Simulation summary

Within AM05, the (11-20) surface of GaCuSTe (space group R3m, #160) (film thickness 7.9 Å) (remark: doubtful: it includes the strain energy of another functional's geometry) is found to have an E_surf of 0.29 J m-2.

Within vdW-DF-C09, the (11-20) surface of ordered Ga0.4Al0.6P0.8As0.2 (space group R3m, #160) (film thickness 5.8 Å) (remark: doubtful: it includes the strain energy of another functional's geometry) is found to have an E_surf of 1.13 J m-2.

The (11-20) surface of TaCu (space group R-3m) (8.3 Å film) was studied in PET-MAD-S 1.6 (machine-learned potential), where its E_surf equals 1.97 J m-2.

Within AM05, the (11-20) surface of L1₁-ordered CuPt (film thickness 9.6 Å) (remark: doubtful: it includes the strain energy of another functional's geometry) is found to have an E_surf of 2.17 J m-2.

The (001) surface of ordered GaP0.5As0.5 (space group C2/m, #12) (film thickness 20.0 Å) was studied in PET-OMat-S+D3(BJ) (machine-learned potential), where its E_surf equals 1.00 J m-2.

The (100) surface of Ag2Y (space group I4/mmm, #139) (film thickness 3.6 Å) was studied in LDA, where its E_surf equals 1.51 J m-2.

Within PET-OMat-S (machine-learned potential), the (110) surface of CuInTe2 (copper indium telluride) (space group I-42d, #122) (film thickness 4.5 Å) is found to have an E_surf of 0.26 J m-2.

The (010) surface of SnS (tin monosulfide) (space group Pnma, #62) (film thickness 8.0 Å) was studied in PET-OMat-S (machine-learned potential), where its E_surf equals 0.29 J m-2.

The (001) surface of rock-salt hafnium carbide (film thickness 13.8 Å) was studied in WC (remark: doubtful: it includes the strain energy of another functional's geometry), where its E_surf equals 2.01 J m-2. As measured, HfC (phase not stated) has a mean surface energy of 1.825 J/m² (1773 K, multiphase equilibrium).

Within PET-OMAD-S (machine-learned potential), the (11-20) surface of Mg2PBr (space group R3m, #160) (film thickness 4.2 Å) is found to have an E_surf of 0.38 J m-2.

Within GGA-PBE, the (11-20) surface of NaInS2 (space group R-3m) (7.6 Å film) (remark: doubtful: it includes the strain energy of another functional's geometry) is found to have an E_surf of 0.39 J m-2.

Within GGA-PBE, the (10-10) surface of wurtzite gallium phosphide (space group P63mc, #186) (film thickness 10.1 Å) is found to have an E_surf of 0.64 J m-2. Measurements on GaP (zinc-blende, F-43m) find a surface energy of 1.9 J/m² ((110) face).

The (110) surface of hafnon (hafnium silicate) (film thickness 4.7 Å) was studied in GGA-PBE, where its E_surf equals 1.18 J m-2.

The (101) surface of CuO (cupric oxide) (space group P42/mmc, #131) (film thickness 10.3 Å) was studied in SevenNet-l3i5 (machine-learned potential), where its E_surf equals 0.60 J m-2.

The (10-10) surface of hcp cadmium (film thickness 5.1 Å) was studied in GGA-PBEsol (remark: doubtful), where its E_surf equals 0.53 J m-2. Measurements on Cd (phase not stated) find a mean surface energy of 0.67 J/m² (573 K).

Within PET-OMat-S (machine-learned potential), the (110) surface of EuB6 (space group Pm-3m) (14.6 Å film) is found to have an E_surf of 2.64 J m-2.

Within GGA-PBE, the (11-20) surface of Ge2SiC (space group R3m, #160) (film thickness 7.1 Å) (remark: doubtful: it includes the strain energy of another functional's geometry) is found to have an E_surf of 0.92 J m-2.

The (11-20) surface of In2NP (space group P3m1, #156) (film thickness 5.8 Å) was studied in PET-MAD-S 1.6 (machine-learned potential), where its E_surf equals 0.68 J m-2.

The (11-20) surface of AlGaInN3 (space group P3m1, #156) (film thickness 9.9 Å) was studied in PET-OMat-S (machine-learned potential), where its E_surf equals 1.40 J m-2.

The (111) surface of antifluorite potassium hexabromoplatinate(IV) (film thickness 18.3 Å) was studied in SevenNet-0+D3(BJ) (machine-learned potential), where its E_surf equals 0.18 J m-2.

The (11-20) surface of Mg2SSe (space group P3m1) (4.1 Å film) was studied in GGA-PBE, where its E_surf equals 0.38 J m-2.

The (110) surface of galena (PbS) (space group Fm-3m) (8.5 Å film) was studied in WC (remark: doubtful: it includes the strain energy of another functional's geometry), where its E_surf equals 0.46 J m-2.

Within GGA-PBEsol, the (110) surface of NiCuAl2 (space group P4/mmm) (6.2 Å film) (remark: doubtful: it includes the strain energy of another functional's geometry) is found to have an E_surf of 1.55 J m-2.

Within GGA-PBE, the (110) surface of stishovite (SiO2) (space group P42/mnm) (5.9 Å film) (remark: doubtful: it includes the strain energy of another functional's geometry) is found to have an E_surf of 0.77 J m-2. In the lab, SiO2 (phase not stated) shows a mean surface energy of 0.307 J/m² (silica).

Within PET-OMat-S (machine-learned potential), the (11-20) surface of YLa (space group R3m, #160) (film thickness 5.5 Å) is found to have an E_surf of 0.84 J m-2.

The (100) surface of NaZnSb (space group P4/nmm) (11.0 Å film) was studied in GGA-PBEsol, where its E_surf equals 0.43 J m-2.

Within PET-OMat-S (machine-learned potential), the (11-20) surface of ordered Ta0.25Nb0.75C (space group R-3m, #166) (film thickness 4.7 Å) is found to have an E_surf of 2.94 J m-2.

The (11-20) surface of VBC (space group P-6m2, #187) (film thickness 5.5 Å) was studied in PET-OMat-S (machine-learned potential), where its E_surf equals 1.89 J m-2.

Within SevenNet-l3i5 (machine-learned potential), the (100) surface of CoFeTe2 (space group Imm2, #44) (film thickness 3.9 Å) is found to have an E_surf of 0.20 J m-2.

The (0001) surface of SnCu3 (space group P63/mmc, #194) (film thickness 10.8 Å) was studied in r2SCAN+D3(BJ) (remark: doubtful: it includes the strain energy of another functional's geometry), where its E_surf equals 1.54 J m-2.

Within r2SCAN+rVV10, the (11-20) surface of ordered HgSe0.5Te0.5 (space group R3m, #160) (film thickness 9.1 Å) (remark: doubtful: it includes the strain energy of another functional's geometry) is found to have an E_surf of 0.23 J m-2.

The (010) surface of NiSb2 (space group Pnnm) (12.8 Å film) was studied in r²SCAN (remark: doubtful: it includes the strain energy of another functional's geometry), where its E_surf equals 0.85 J m-2.